DFT results

Within r2SCAN meta-GGA, YNb3O6 [R-3c, no. 167] is found to have a net magnetization of 0.00 Bohr magnetons per atom.
Within r2SCAN meta-GGA, TiNi5Pt5ZnAl8 [I-4m2, no. 119] is found to have a net magnetization of 0.00 Bohr magnetons per atom.
Within r2SCAN meta-GGA, TeO2 (tellurium dioxide) [Ia-3, no. 206] is found to have a net magnetization of 0.00 Bohr magnetons per atom.
WTcIr2 [P4/mmm, no. 123] was studied in r2SCAN meta-GGA (remark: the magnetic order is undecided), where its net magnetization equals 0.06 Bohr magnetons per atom.
Within r2SCAN meta-GGA, Zr3Ga [Pmma] is found to have a net magnetization of 0.00 Bohr magnetons per atom.
Within r2SCAN meta-GGA, Ba4ScZr2TaO12 [I4/mmm] is found to have a net magnetization of 0.00 Bohr magnetons per atom.
Within r2SCAN meta-GGA, Hf7N [P6_3/mmc, no. 194] is found to have a net magnetization of 0.00 Bohr magnetons per atom.
VO (vanadium monoxide) [R-3, no. 148] was studied in r2SCAN meta-GGA, where its net magnetization equals 0.00 Bohr magnetons per atom.
Y2Te3 (yttrium(III) telluride) [Fddd, no. 70] was studied in r2SCAN+rVV10, where its net magnetization equals 0.00 Bohr magnetons per atom.
Within r2SCAN meta-GGA, Ac2Hf2O7 [Fd-3m] is found to have a net magnetization of 0.00 Bohr magnetons per atom.
CaInS2Cl [P3m1, no. 156] was studied in HSE06 hybrid DFT, where its net magnetization equals 0.00 Bohr magnetons per atom.
Within r2SCAN meta-GGA, PuMo6S8 [R-3] is found to have a net magnetization of 0.00 Bohr magnetons per atom.
Pd4Pt3In [C2/m] was studied in r2SCAN meta-GGA, where its net magnetization equals 0.00 Bohr magnetons per atom.
Ni4Zn2GaGe [P4/mmm, no. 123] was studied in r2SCAN meta-GGA, where its net magnetization equals 0.00 Bohr magnetons per atom.
Zn2NCl [P-3m1] was studied in r2SCAN+D4, where its net magnetization equals 0.00 Bohr magnetons per atom.
Within r2SCAN+rVV10, AlV2Se4 [P2_1/m, no. 11] (remark: the magnetic order is undecided) is found to have a net magnetization of 0.30 Bohr magnetons per atom.
Within r2SCAN+rVV10, CsZr2Ti4GaSi9Te2 [P-4m2, no. 115] is found to have a net magnetization of 0.00 Bohr magnetons per atom.
Within r2SCAN+rVV10, Mg2SnSiP4 [Pc, no. 7] is found to have a net magnetization of 0.00 Bohr magnetons per atom.
Within r2SCAN+rVV10, α-quartz beryllium fluoride [P3_121, no. 152] is found to have a net magnetization of 0.00 Bohr magnetons per atom.
Mn5Fe2 [C2/m, no. 12] was studied in r2SCAN meta-GGA, where its net magnetization equals 0.00 Bohr magnetons per atom.
Cu17Al16Si4O42 [Cm, no. 8] was studied in r2SCAN+U+rVV10 (remark: the magnetic order is undecided), where its net magnetization equals 0.04 Bohr magnetons per atom.
Ba2AcSF5 [P4/nmm, no. 129] was studied in r2SCAN meta-GGA, where its net magnetization equals 0.00 Bohr magnetons per atom.
Within r2SCAN+U, Cu2SiF6 [I4/m, no. 87] is found to have a net magnetization of 0.00 Bohr magnetons per atom.
Within r2SCAN meta-GGA, Ta3Co2Hg2 [I4/mmm, no. 139] is found to have a net magnetization of 0.00 Bohr magnetons per atom.